Relaxed structures from a DFT study of atomic S on the Al-terminated NiAl(100) surface; 1.5 S atoms/nm²

They can include metastable forms, forms that only their symmetry keeps from distorting, and reference structures, such as a clean host or a free molecule. Many lattices were held, and may come from another functional. Learned potentials proposed many of the starting structures, and made any amorphous part.

A slab (40 Al, 32 Ni and 1 S atoms), relaxed in rev-vdW-DF2 with the first 24 atoms held:
73
Lattice="8.1419 0 0 0 8.1419 0 0 0 25" pbc="T T F"
Al 2.035 0 5.5
Al 6.106 0 5.5
Al 0 2.035 5.5
Al 4.071 2.035 5.5
Al 2.035 4.071 5.5
Al 6.106 4.071 5.5
Al 0 6.106 5.5
Al 4.071 6.106 5.5
Ni 0 0 6.939
Ni 4.071 0 6.939
Ni 2.035 2.035 6.939
Ni 6.106 2.035 6.939
Ni 0 4.071 6.939
Ni 4.071 4.071 6.939
Ni 2.035 6.106 6.939
Ni 6.106 6.106 6.939
Al 2.035 0 8.379
Al 6.106 0 8.379
Al 0 2.035 8.379
Al 4.071 2.035 8.379
Al 2.035 4.071 8.379
Al 6.106 4.071 8.379
Al 0 6.106 8.379
Al 4.071 6.106 8.379
Ni 4.076 0.004 9.832
Ni 2.04 2.04 9.832
Ni 6.107 2.035 9.84
Ni 4.071 4.071 9.839
Ni 8.138 4.066 9.832
Ni 2.035 6.107 9.84
Ni 6.101 6.102 9.832
Ni 0.001 8.141 9.841
Al 2.041 0.006 11.257
Al 0.004 2.029 11.261
Al 4.079 2.043 11.263
Al 2.032 4.077 11.261
Al 6.099 4.063 11.263
Al 4.065 6.11 11.261
Al 8.136 6.1 11.257
Al 6.112 8.137 11.261
Ni 4.082 0.011 12.673
Ni 2.048 2.046 12.673
Ni 6.119 2.022 12.711
Ni 4.06 4.082 12.711
Ni 8.131 4.059 12.673
Ni 2.025 6.117 12.681
Ni 6.096 6.093 12.673
Ni 0.011 8.13 12.681
Al 2.068 0.033 14.129
Al 0.037 2.034 14.134
Al 4.072 2.035 14.14
Al 2.001 4.071 14.133
Al 6.107 4.068 14.14
Al 4.071 6.141 14.133
Al 8.11 6.072 14.128
Al 6.107 8.104 14.133
Ni 1.999 6.144 15.545
Ni 0.038 8.1 15.544
Ni 6.122 2.018 15.555
Ni 4.058 4.084 15.555
Ni 4.112 0.071 15.72
Ni 2.108 2.077 15.721
Ni 8.072 4.027 15.72
Ni 6.067 6.032 15.72
Al 0.016 1.963 16.955
Al 2.022 4.138 16.954
Al 0.004 6.106 16.977
Al 4.004 6.121 16.954
Al 2.033 8.138 16.977
Al 6.176 8.124 16.954
Al 4.122 2.081 17.098
Al 6.061 4.019 17.098
S 5.089 3.053 18.909

A slab (40 Al, 32 Ni and 1 S atoms), relaxed in rev-vdW-DF2 with the first 24 atoms held:
73
Lattice="8.1419 0 0 0 8.1419 0 0 0 25" pbc="T T F"
Al 2.035 0 5.5
Al 6.106 0 5.5
Al 0 2.035 5.5
Al 4.071 2.035 5.5
Al 2.035 4.071 5.5
Al 6.106 4.071 5.5
Al 0 6.106 5.5
Al 4.071 6.106 5.5
Ni 0 0 6.939
Ni 4.071 0 6.939
Ni 2.035 2.035 6.939
Ni 6.106 2.035 6.939
Ni 0 4.071 6.939
Ni 4.071 4.071 6.939
Ni 2.035 6.106 6.939
Ni 6.106 6.106 6.939
Al 2.035 0 8.379
Al 6.106 0 8.379
Al 0 2.035 8.379
Al 4.071 2.035 8.379
Al 2.035 4.071 8.379
Al 6.106 4.071 8.379
Al 0 6.106 8.379
Al 4.071 6.106 8.379
Ni 2.036 2.036 9.848
Ni 6.107 2.035 9.83
Ni 4.072 4.072 9.834
Ni 8.141 4.072 9.834
Ni 2.035 6.107 9.83
Ni 6.106 6.106 9.844
Ni 4.072 8.141 9.834
Ni 8.141 8.141 9.834
Al 2.035 0.001 11.257
Al 6.106 0 11.262
Al 0.001 2.035 11.257
Al 4.071 2.035 11.257
Al 2.035 4.071 11.257
Al 6.106 4.07 11.262
Al 0 6.106 11.262
Al 4.07 6.106 11.262
Ni 2.036 2.036 12.681
Ni 6.107 2.035 12.666
Ni 4.076 4.076 12.692
Ni 8.137 4.076 12.692
Ni 2.035 6.107 12.666
Ni 6.106 6.106 12.672
Ni 4.076 8.137 12.692
Ni 8.137 8.137 12.692
Al 6.106 0.01 14.145
Al 4.111 2.035 14.119
Al 8.102 2.035 14.12
Al 2.035 4.111 14.119
Al 6.106 4.061 14.145
Al 0.01 6.106 14.145
Al 4.06 6.106 14.145
Al 2.035 8.102 14.12
Ni 2.035 2.036 15.364
Ni 6.106 6.106 15.547
Ni 0.013 0.013 15.664
Ni 4.057 0.014 15.664
Ni 0.013 4.057 15.664
Ni 4.057 4.057 15.665
Ni 6.107 2.035 15.755
Ni 2.035 6.107 15.756
Al 2.035 0.071 16.974
Al 0.071 2.035 16.975
Al 3.999 2.035 16.973
Al 2.035 3.999 16.973
Al 6.106 4.112 17.001
Al 4.111 6.107 17.001
Al 8.1 6.106 17.001
Al 6.106 8.101 17.001
S 2.027 2.028 18.596

A slab (40 Al, 32 Ni and 1 S atoms), relaxed in rev-vdW-DF2 with the first 24 atoms held:
73
Lattice="8.1419 0 0 0 8.1419 0 0 0 25" pbc="T T F"
Al 2.035 0 5.5
Al 6.106 0 5.5
Al 0 2.035 5.5
Al 4.071 2.035 5.5
Al 2.035 4.071 5.5
Al 6.106 4.071 5.5
Al 0 6.106 5.5
Al 4.071 6.106 5.5
Ni 0 0 6.939
Ni 4.071 0 6.939
Ni 2.035 2.035 6.939
Ni 6.106 2.035 6.939
Ni 0 4.071 6.939
Ni 4.071 4.071 6.939
Ni 2.035 6.106 6.939
Ni 6.106 6.106 6.939
Al 2.035 0 8.379
Al 6.106 0 8.379
Al 0 2.035 8.379
Al 4.071 2.035 8.379
Al 2.035 4.071 8.379
Al 6.106 4.071 8.379
Al 0 6.106 8.379
Al 4.071 6.106 8.379
Ni 2.035 2.036 9.83
Ni 6.106 2.035 9.846
Ni 0.001 4.072 9.834
Ni 4.069 4.072 9.835
Ni 2.035 6.106 9.843
Ni 6.106 6.106 9.83
Ni 0.001 8.14 9.835
Ni 4.069 8.14 9.835
Al 2.035 0 11.262
Al 6.107 0.001 11.257
Al 4.071 2.036 11.257
Al 8.14 2.036 11.256
Al 2.035 4.071 11.262
Al 6.106 4.069 11.256
Al 0 6.106 11.262
Al 4.071 6.106 11.262
Ni 2.034 2.036 12.664
Ni 6.106 2.035 12.681
Ni 0.004 4.075 12.693
Ni 4.066 4.075 12.692
Ni 2.035 6.106 12.671
Ni 6.106 6.105 12.664
Ni 0.005 8.137 12.692
Ni 4.066 8.137 12.69
Al 2.035 0.013 14.144
Al 0.039 2.035 14.12
Al 4.029 2.035 14.118
Al 2.035 4.059 14.145
Al 6.106 4.11 14.12
Al 4.083 6.105 14.144
Al 8.13 6.106 14.145
Al 6.106 8.099 14.117
Ni 6.104 2.031 15.363
Ni 2.036 6.108 15.539
Ni 4.084 0.012 15.66
Ni 8.128 0.013 15.663
Ni 4.083 4.057 15.664
Ni 8.126 4.056 15.665
Ni 2.032 2.037 15.762
Ni 6.107 6.101 15.762
Al 6.105 0.069 16.969
Al 4.141 2.033 16.97
Al 8.068 2.034 16.975
Al 6.104 3.995 16.975
Al 2.034 4.115 17.002
Al 0.043 6.106 17.002
Al 4.028 6.107 17.003
Al 2.036 8.1 17.003
S 6.111 2.042 18.596

A slab (40 Al, 32 Ni and 1 S atoms), relaxed in rev-vdW-DF2 with the first 24 atoms held:
73
Lattice="8.1419 0 0 0 8.1419 0 0 0 25" pbc="T T F"
Al 2.035 0 5.5
Al 6.106 0 5.5
Al 0 2.035 5.5
Al 4.071 2.035 5.5
Al 2.035 4.071 5.5
Al 6.106 4.071 5.5
Al 0 6.106 5.5
Al 4.071 6.106 5.5
Ni 0 0 6.939
Ni 4.071 0 6.939
Ni 2.035 2.035 6.939
Ni 6.106 2.035 6.939
Ni 0 4.071 6.939
Ni 4.071 4.071 6.939
Ni 2.035 6.106 6.939
Ni 6.106 6.106 6.939
Al 2.035 0 8.379
Al 6.106 0 8.379
Al 0 2.035 8.379
Al 4.071 2.035 8.379
Al 2.035 4.071 8.379
Al 6.106 4.071 8.379
Al 0 6.106 8.379
Al 4.071 6.106 8.379
Ni 0.005 0 9.84
Ni 4.07 0 9.839
Ni 2.032 2.037 9.833
Ni 6.111 2.04 9.839
Ni 4.068 4.071 9.844
Ni 8.139 4.071 9.812
Ni 2.032 6.105 9.833
Ni 6.111 6.102 9.839
Al 2.016 4.071 11.248
Al 2.039 0 11.266
Al 6.114 0 11.262
Al 0.004 2.045 11.271
Al 4.068 2.033 11.26
Al 6.112 4.071 11.26
Al 0.004 6.097 11.271
Al 4.068 6.108 11.26
Ni 0.014 0 12.674
Ni 4.08 0 12.667
Ni 2.043 2.049 12.713
Ni 6.104 2.05 12.686
Ni 4.057 4.071 12.686
Ni 8.119 4.071 12.742
Ni 2.043 6.094 12.713
Ni 6.104 6.092 12.686
Al 2.042 0 14.12
Al 6.115 0 14.104
Al 8.132 2.035 14.146
Al 4.084 2.051 14.149
Al 2.038 4.071 14.079
Al 4.084 6.091 14.149
Al 8.131 6.106 14.146
Al 6.05 4.071 14.163
Ni 0.009 0 15.616
Ni 4.084 0 15.559
Ni 2.014 2.012 15.582
Ni 6.125 2.002 15.578
Ni 2.014 6.131 15.581
Ni 6.125 6.14 15.578
Ni 7.994 4.07 15.701
S 2.088 4.072 16.566
Al 2.057 0 16.977
Al 6.106 0 16.971
Al 5.865 4.071 16.961
Al 4.125 1.934 17.065
Al 8.063 1.931 17.138
Al 4.125 6.208 17.065
Al 8.062 6.21 17.138
Ni 3.722 4.071 17.985
Al 0.567 4.071 18.5

A slab (40 Al, 32 Ni and 1 S atoms), relaxed in rev-vdW-DF2 with the first 24 atoms held:
73
Lattice="8.1419 0 0 0 8.1419 0 0 0 25" pbc="T T F"
Al 2.035 0 5.5
Al 6.106 0 5.5
Al 0 2.035 5.5
Al 4.071 2.035 5.5
Al 2.035 4.071 5.5
Al 6.106 4.071 5.5
Al 0 6.106 5.5
Al 4.071 6.106 5.5
Ni 0 0 6.939
Ni 4.071 0 6.939
Ni 2.035 2.035 6.939
Ni 6.106 2.035 6.939
Ni 0 4.071 6.939
Ni 4.071 4.071 6.939
Ni 2.035 6.106 6.939
Ni 6.106 6.106 6.939
Al 2.035 0 8.379
Al 6.106 0 8.379
Al 0 2.035 8.379
Al 4.071 2.035 8.379
Al 2.035 4.071 8.379
Al 6.106 4.071 8.379
Al 0 6.106 8.379
Al 4.071 6.106 8.379
Ni 0.007 0.008 9.839
Ni 4.062 0.007 9.844
Ni 2.039 2.035 9.838
Ni 6.108 2.035 9.836
Ni 0.007 4.062 9.839
Ni 4.062 4.065 9.844
Ni 2.037 6.106 9.839
Ni 6.101 6.106 9.82
Al 6.101 0.002 11.245
Al 6.101 4.069 11.245
Al 2.037 0.011 11.274
Al 0.015 2.035 11.276
Al 4.066 2.036 11.277
Al 2.036 4.059 11.274
Al 4.071 6.107 11.264
Al 8.138 6.106 11.252
Ni 2.024 6.104 12.641
Ni 6.114 6.106 12.64
Ni 4.082 0.031 12.72
Ni 8.12 0.007 12.69
Ni 6.11 2.036 12.679
Ni 4.082 4.041 12.721
Ni 8.121 4.062 12.69
Ni 2.053 2.034 12.769
Al 2.003 4.094 14.118
Al 6.126 4.089 14.116
Al 4.08 6.107 14.087
Al 8.128 6.105 14.125
Al 2.001 8.113 14.117
Al 6.124 8.124 14.115
Al 8.077 2.034 14.2
Al 4.182 2.036 14.284
Ni 2.053 2.03 15.499
Ni 4.034 4.166 15.503
Ni 4.026 8.049 15.506
Ni 2.021 6.103 15.642
Ni 0.007 4.091 15.656
Ni 0.003 8.117 15.656
Ni 6.132 6.111 15.783
Al 6.012 0.207 16.795
Al 6.017 3.871 16.795
Ni 4.2 2.041 16.91
Al 2.11 0.013 17.017
Al 0.073 2.034 17.013
Al 2.119 4.046 17.015
Al 0.027 6.103 17.018
Al 4.07 6.106 16.981
S 6.071 2.04 18.302
Al 2.433 2.029 18.582

A slab (40 Al, 32 Ni and 1 S atoms), relaxed in rev-vdW-DF2 with the first 24 atoms held:
73
Lattice="8.1419 0 0 0 8.1419 0 0 0 25" pbc="T T F"
Al 2.035 0 5.5
Al 6.106 0 5.5
Al 0 2.035 5.5
Al 4.071 2.035 5.5
Al 2.035 4.071 5.5
Al 6.106 4.071 5.5
Al 0 6.106 5.5
Al 4.071 6.106 5.5
Ni 0 0 6.939
Ni 4.071 0 6.939
Ni 2.035 2.035 6.939
Ni 6.106 2.035 6.939
Ni 0 4.071 6.939
Ni 4.071 4.071 6.939
Ni 2.035 6.106 6.939
Ni 6.106 6.106 6.939
Al 2.035 0 8.379
Al 6.106 0 8.379
Al 0 2.035 8.379
Al 4.071 2.035 8.379
Al 2.035 4.071 8.379
Al 6.106 4.071 8.379
Al 0 6.106 8.379
Al 4.071 6.106 8.379
Ni 8.141 0.005 9.828
Ni 2.029 2.037 9.83
Ni 6.105 2.045 9.837
Ni 4.08 4.066 9.826
Ni 8.132 4.072 9.839
Ni 6.111 6.097 9.826
Ni 2.047 6.109 9.863
Ni 4.07 8.13 9.863
Al 2.019 0.017 11.269
Al 4.069 2.046 11.254
Al 8.133 2.044 11.27
Al 2.036 4.054 11.252
Al 6.111 4.066 11.296
Al 4.097 6.08 11.269
Al 8.131 6.108 11.254
Al 6.125 8.141 11.251
Ni 4.148 0.05 12.641
Ni 1.985 6.035 12.645
Ni 8.123 0.004 12.696
Ni 6.096 2.006 12.713
Ni 2.029 2.052 12.695
Ni 4.068 4.027 12.675
Ni 0.027 4.08 12.71
Ni 6.149 6.112 12.68
Al 4.052 2.011 14.137
Al 8.089 2.083 14.128
Al 0.023 6.124 14.142
Al 1.836 0.193 14.238
Al 2.105 4.103 14.207
Al 6.032 4.146 14.184
S 3.415 6.769 14.163
Al 6.076 8.073 14.219
Ni 6.111 2.019 15.577
Ni 0.017 4.064 15.561
Ni 8.065 0.079 15.699
Ni 1.951 2.115 15.671
Ni 4.125 3.769 15.732
Ni 6.407 6.051 15.739
Al 4.011 6.155 16.296
Al 4.092 1.742 16.979
Al 8.071 2.114 17.02
Al 0.301 6.075 16.994
Al 6.151 4.032 17.111
Al 2.098 4.057 17.079
Al 6.127 8.07 17.114
Al 1.89 0.145 17.206
Ni 2.419 6.109 18.068
Ni 4.064 7.802 18.076
Al 4.872 5.648 18.775

A slab (40 Al, 32 Ni and 1 S atoms), relaxed in rev-vdW-DF2 with the first 24 atoms held:
73
Lattice="8.1419 0 0 0 8.1419 0 0 0 25" pbc="T T F"
Al 2.035 0 5.5
Al 6.106 0 5.5
Al 0 2.035 5.5
Al 4.071 2.035 5.5
Al 2.035 4.071 5.5
Al 6.106 4.071 5.5
Al 0 6.106 5.5
Al 4.071 6.106 5.5
Ni 0 0 6.939
Ni 4.071 0 6.939
Ni 2.035 2.035 6.939
Ni 6.106 2.035 6.939
Ni 0 4.071 6.939
Ni 4.071 4.071 6.939
Ni 2.035 6.106 6.939
Ni 6.106 6.106 6.939
Al 2.035 0 8.379
Al 6.106 0 8.379
Al 0 2.035 8.379
Al 4.071 2.035 8.379
Al 2.035 4.071 8.379
Al 6.106 4.071 8.379
Al 0 6.106 8.379
Al 4.071 6.106 8.379
Ni 4.071 -0.001 9.839
Ni 2.032 2.04 9.839
Ni 6.11 2.039 9.838
Ni 0 4.068 9.811
Ni 4.071 4.075 9.84
Ni 2.034 6.103 9.833
Ni 6.107 6.102 9.833
Ni 0 8.14 9.844
Al 0 6.087 11.247
Al 0 2.042 11.26
Al 4.071 2.043 11.263
Al 2.026 4.075 11.271
Al 6.116 4.075 11.271
Al 4.071 6.109 11.266
Al 2.038 8.139 11.26
Al 6.104 8.139 11.26
Ni 4.071 0.009 12.668
Ni 2.022 2.035 12.686
Ni 6.122 2.034 12.686
Ni 0.001 4.049 12.742
Ni 4.071 4.084 12.675
Ni 2.023 6.113 12.712
Ni 6.119 6.113 12.713
Ni 0 8.13 12.686
Al 2.021 0.015 14.148
Al 6.122 0.015 14.148
Al 4.072 2.045 14.107
Al 6.109 4.058 14.15
Al 0.001 6.111 14.073
Al 4.07 6.11 14.12
Al 0.001 1.981 14.165
Al 2.036 4.059 14.15
Ni 4.072 0.014 15.557
Ni 2.07 2.051 15.586
Ni 6.075 2.051 15.587
Ni 4.072 4.079 15.623
Ni 2.064 6.088 15.579
Ni 6.077 6.088 15.579
Ni 0.002 3.91 15.721
S 0 6.151 16.538
Al 0.002 1.775 16.966
Al 4.072 2.034 16.975
Al 4.072 6.127 16.977
Al 2.14 0.049 17.068
Al 6.004 0.05 17.067
Al 2.136 3.994 17.145
Al 6.009 3.994 17.145
Ni 0.001 7.758 17.981
Al 0.002 4.692 18.515

A slab (40 Al, 32 Ni and 1 S atoms), relaxed in rev-vdW-DF2 with the first 24 atoms held:
73
Lattice="8.1419 0 0 0 8.1419 0 0 0 25" pbc="T T F"
Al 2.035 0 5.5
Al 6.106 0 5.5
Al 0 2.035 5.5
Al 4.071 2.035 5.5
Al 2.035 4.071 5.5
Al 6.106 4.071 5.5
Al 0 6.106 5.5
Al 4.071 6.106 5.5
Ni 0 0 6.939
Ni 4.071 0 6.939
Ni 2.035 2.035 6.939
Ni 6.106 2.035 6.939
Ni 0 4.071 6.939
Ni 4.071 4.071 6.939
Ni 2.035 6.106 6.939
Ni 6.106 6.106 6.939
Al 2.035 0 8.379
Al 6.106 0 8.379
Al 0 2.035 8.379
Al 4.071 2.035 8.379
Al 2.035 4.071 8.379
Al 6.106 4.071 8.379
Al 0 6.106 8.379
Al 4.071 6.106 8.379
Ni 0.001 0.001 9.834
Ni 4.069 0.002 9.837
Ni 2.035 2.036 9.844
Ni 6.105 2.035 9.829
Ni 0.001 4.07 9.835
Ni 4.07 4.07 9.835
Ni 2.037 6.106 9.83
Ni 6.107 6.106 9.847
Al 2.034 0.001 11.262
Al 4.07 2.037 11.263
Al 8.139 2.035 11.261
Al 2.035 4.071 11.262
Al 6.107 4.071 11.257
Al 0.001 6.106 11.255
Al 4.073 6.107 11.256
Al 6.106 8.141 11.257
Ni 0.005 0.003 12.691
Ni 4.064 0.005 12.691
Ni 2.032 2.036 12.673
Ni 6.105 2.035 12.666
Ni 0.005 4.066 12.692
Ni 4.066 4.068 12.694
Ni 2.037 6.107 12.664
Ni 6.108 6.106 12.682
Al 6.108 0.04 14.118
Al 4.082 2.036 14.143
Al 8.13 2.035 14.145
Al 6.108 4.03 14.119
Al 2.035 4.084 14.146
Al 0.042 6.106 14.118
Al 4.03 6.108 14.12
Al 2.035 8.129 14.145
Ni 6.103 6.106 15.362
Ni 2.036 2.035 15.539
Ni 4.087 4.086 15.66
Ni 8.131 4.082 15.668
Ni 4.089 8.128 15.661
Ni 8.133 8.129 15.668
Ni 6.109 2.035 15.755
Ni 2.04 6.108 15.768
Al 2.041 0.047 17.003
Al 0.042 2.035 17.006
Al 4.031 2.036 17
Al 2.039 4.024 17.002
Al 6.106 4.141 16.972
Al 4.143 6.106 16.978
Al 8.064 6.105 16.965
Al 6.108 8.072 16.972
S 6.068 6.103 18.594
